DFT results

[r²SCAN] tetragonal ReSb4Ta4 in I4/m: mass per unit volume = 11.95 g/cm³, energy relative to the most stable decomposition products = 136 meV per atom, cohesive energy = 5.63 eV per atom, DOS at EF = 0.66 per eV per atom
[r2SCAN+U+rVV10] orthorhombic Cl6Co2Mg in Pnnm: E_form = -1.39 eV per atom
[r2SCAN+D3] rhombohedral Se in R-3: E_form = 0.03 eV per atom [experimental value: Se (amorphous): formation enthalpy = 5 kJ/mol (relative to trigonal Se)]
[r²SCAN] monoclinic C2FeMnO6 in P2/c: largest altermagnetic band splitting = 0.04 eV, mean altermagnetic band splitting = 0.013 eV, E(lowest non-altermagnetic order) − E(lowest altermagnetic order) = 3.8 meV per magnetic atom
[r²SCAN] rhombohedral Fe2RhSi in R-3m: energy difference ΔE = E(AFM) − E(FM) with both states in the same structure = 154.9 meV per magnetic atom, change in ferromagnetic stabilization energy per 1% increase in volume = -4.36 meV per magnetic atom, relative volume excess of the ferromagnetic state over the antiparallel spin state = -1.44 %, ferromagnetic moment size normalised to that in the antiparallel configuration = 1.04
[RPBE against the same mixture] rhombohedral HfO3Pb in R3c, compare: mixture: E_RPBE(compound) − E_RPBE(competing-phase mixture) = 18 meV per atom
[r²SCAN] NaNi2Se2 in I4/mmm (remark: the magnetic order is undecided): net magnetization = 0.43 μB per atom
[r2SCAN+rVV10] orthorhombic CsFeMgSe3 in Cmcm: E_form = -1.08 eV per atom